gaseous Ru(CO)4, name: tetracarbonylruthenium | binary-encounter-Bethe (BEB) theory on G0W0 levels//ωB97X-D3(BJ) (remark: not checked against measurements) | electron-impact total ionization cross section (TICS) at 70 eV: 17.9 Å² | electron-impact total ionization cross section (TICS) at 100 eV: 18.1 Å² | electron-impact total ionization cross section (TICS) at 200 eV: 15.2 Å² | electron-impact total ionization cross section (TICS) at 500 eV: 9.42 Å² | electron-impact total ionization cross section (TICS) at 1000 eV: 5.83 Å²
an adatom of Co on free-standing monolayer 1T-SnS2 | HSE06 hybrid DFT (remark: the adatom has sunk in, nearly as a split interstitial; not checked against measurements) | binding energy of the free neutral atom to the sheet (positive if bound): 2.98 eV
monoclinic ZrO2, (N_{O} + Cl_{O}) complex, charge +1, spin 1/2, on the O site with 3 Zr at a mean 2.09 Å and the O site with 3 Zr at a mean 2.09 Å, about C1 symmetry, nucleus: Zr with 5 O at 2.05 to 2.19 Å, 1 N at 2.23 Å and 1 Cl at 2.45 Å, 2.23 Å from the atom with the most spin | HSE06 hybrid DFT (remark: this charge is never the stable one; the isotropic part lacks core polarization) | Zr-91 spin-dipolar hyperfine constant A_dip (A∥ = A_iso + 2A_dip): 0.53 MHz
CdSe in P63mc, S replacing Se at the I_2 fault, (0001) plane,, charge q = 0, vs. the same site in the bulk crystal | r2SCAN (VASP) (remark: not checked against measurements) | site energy at 0.4 Å from the fault center toward the anion face (cubic stacking): 0.006 eV | segregation energy in a cubic-stacked layer 3.1 Å from the fault centre towards the cation face: 0.005 eV | site energy at 4.0 Å from the fault center toward the anion face (hexagonal stacking): 0.001 eV | site energy at 11.1 Å from the fault center toward the anion face (hexagonal stacking): 0.000 eV
rutile (TiO2), Ga_{Ti} defect, spin-polarized, total moment 2 μB at charge state +1 and 1 μB at charge state 0 | DD-r2SCAN (remark: depends on the cell's size; such values missed their lab check) | vertical emission energy for radiative electron capture at charge state +1: 1.75 eV
single Al adatom on Si(100)-(2×1), with one OH and one H on each dimer, and every OH on the same side of the row | rev-vdW-DF2 (remark: the same calculation in r2SCAN+rVV10 missed its lab check on metal adatoms; the adatom is only metastable, as it can react with the surface) | E_ad, free-atom reference (negative for exothermic adsorption): -1.796 eV
reaction Ni(acac)2(g) + 6 NH3(g) → Ni(s) + 6 HCN(g) + 4 CO(g) + 13 H2(g), acac: acetylacetonate | optB88-vdW//rev-vdW-DF2 (remark: this method missed its lab check, putting depositions too far uphill) | electronic reaction energy ΔE_r: 18.32 eV | reaction Gibbs energy at 200 °C with all gaseous species at partial pressures of 1 bar: 4.59 eV | reaction Gibbs energy at 300 °C with all gaseous species at partial pressures of 1 bar: 2.40 eV | reaction Gibbs energy at 400 °C with all gaseous species at partial pressures of 1 bar: 0.18 eV
TiN(111)/o-Hf0.5Zr0.5O2/TiN(111) capacitor with 5.6 excess O atoms/nm², Ti atom (bonded to 1 O at 1.92 Å and 4 N at 2.00 to 2.29 Å; bonded to the added N; in the electrode's outer plane that the polarization points away from) at interstitial N (1.4 Å outside the electrode's outer plane that the polarization points away from) in a stack | LAK ΔSCF on r2SCAN geometries (remark: atoms' shifts narrowly missed their lab check; one small model of the interface; the oxide has a head-to-head domain wall; includes a wider rearrangement of the stack; atoms move off their sites) | Ti 2p3/2 CEBE (zero at E_F, scale calibrated to one measured line): 454.85 eV | Ti 2p binding energy shift with respect to the average peak position within the electrode without the defect: -0.17 eV
one Mn atom on the otherwise adsorbate-free, distorted (100) surface of cubic TaN | rev-vdW-DF2 (remark: a soft, vacancy-free slab, unlike the real crystal) | shortest interatomic distance to N at the top of the lowest hopping barrier: 2.60 angstrom | adatom z coordinate at the saddle point of the easiest hop, with the clean surface's topmost atom at z = 0: 1.71 angstrom | net atomic charge from Bader analysis at the saddle of the easiest hop: 0.14 e | absolute Hirshfeld spin moment of the adatom at the saddle point of the easiest hop: 4.36 μ_B
ordered Hf0.5Zr0.5O2 in Cmmm, Ba_{Hf} defect | G0W0@r2SCAN + r2SCAN relaxation energies (remark: the carriers may be the host's own; a charge may not be stable; the host's gap may be too narrow; the carriers probably lie mostly on the host's atoms; not converged with the cell's size; not checked against measurements) | (+/2+) defect level above the top of the valence band: 0.64 eV
NaTaO3 with the perovskite structure, coherently strained (110) film, biaxial ε_∥ = 0%, P-1 symmetry, referred to pseudocubic axes with b ≥ a | DFT-LDA (remark: the same calculation in r2SCAN+rVV10 missed its lab check; r2SCAN+rVV10 missed a lab check of how strain shifts anatase's soft mode; the soft mode is very sensitive to the pseudopotentials) | a-axis soft-mode frequency: 97 1/cm | soft-mode wavenumber along b: 111 1/cm | soft phonon frequency for polarization along c: 97 1/cm | Δε_soft/ε_ion along a: 0.30 | soft-mode share of the b-axis lattice permittivity: 0.79 | Δε_soft/ε_ion along c: 0.54
amorphous indium gallium zinc oxide with an atomic ratio of In:Ga:Zn = 5:1:6, O atom (neighbours Zn at 1.96 Å (which has 5 O), Zn at 1.98 Å (3 O), Zn at 1.99 Å (5 O), Zn at 2.30 Å (5 O), Zn at 2.44 Å (5 O); 3.79 Å from the defect) at an O vacancy holding one H (charge -1; as H on metal; the missing O was bonded to 2 In and 2 Zn; nearest metals Zn at 2.0 Å, In at 2.0 Å, Zn at 2.2 Å, In at 2.4 Å and Zn at 3.1 Å) | LAK on r2SCAN geometries (remark: such values missed their lab check; a learned potential made the glass; it may ionize in a larger cell; metals trap two of the electrons, and in HSE06 such forms are almost never as stable as charge +1) | ¹⁷O quadrupolar coupling constant C_Q: -1.70 MHz | EFG tensor asymmetry: 0.61
reaction Ru(cymene)(chd)(g) → Ru(s) + cymene(g) + C6H6(g) + H2(g), chd: 1,3-cyclohexadiene, cymene: p-cymene | ωB97M(2) with measured sublimation enthalpies (remark: the same calculation in ωB97M-V missed its lab check) | heat of reaction at 298 K (ΔH): -0.30 eV
single In adatom at a triangular-microfacet step edge (B step) on the (111) face of Ir | transition-state theory on r2SCAN+rVV10 (remark: this method missed its lab check on barriers; the program warned about an electronic state) | terrace hopping rate per path at 25 °C: 5e+10 s⁻¹
otherwise H-covered Ge(001) with a (2×1) reconstruction, reaction SiH2Cl* + H* → SiH2* + HCl(g) (elimination from an adsorbed fragment; the group's Cl leaves with the other site's H) at the two atoms of one dimer (Ge-SiH2Cl and Ge-H), in-plane supercell area 2.56 nm² | r2SCAN+rVV10 | ΔZPE of the activation barrier, relative to the path's initial state: -0.07 eV
H atom in an interstitial position near the boundary between orthorhombic Hf0.5Zr0.5O2(100) and amorphous Al2O3, 3.6 Å into the amorphous Al2O3 from interface 1, bonded to 1 O at charge +1, bonded to 2 Al at charge -1, Fermi level at the VBM of orthorhombic Hf0.5Zr0.5O2, against H2 molecules | r2SCAN meta-GGA (remark: one site in one model; includes a wider rearrangement of the stack; not checked against measurements) | ΔH_f (q = +1): -2.25 eV